Computed values

At the HSE06 level, SnZnCdSe₄ (I-4) shows a theoretical band gap of 1.8 eV.
According to HSE06, YInSe2 (R3m) has a theoretical band gap of 1.1 eV.
At the HSE06 level, AgTlI2 (I4/mcm) (at 3 GPa) shows a theoretical band gap of 1.8 eV.
According to HSE06, Ga₃Fe₄ (I4/mmm) (on the lattice of Fe4Al3) has a theoretical band gap of 0.0 eV.
At the sX-LDA level, HfIrBi (F-43m) (on the lattice of HfCoBi) shows a theoretical band gap of 1.1 eV.
According to PBEsol+DMFT, CrCo2Al (Fm-3m) (+1% biaxial strain in the (001) plane) has a theoretical band gap of 0.0 eV. When unstrained CrCo2Al (L2_1, Fm-3m) is measured, the band gap is 0 eV (metallic, no gap).
At the optB88-vdW level, AlAu₂ (Fm-3m) shows a theoretical band gap of 0.0 eV. As measured, AlAu2 (phase not stated) has a band gap of 0 eV (metallic, no gap).
At the optPBE-vdW level, SrMgAu2Si2 (P-3m1) shows a theoretical band gap of 0.0 eV.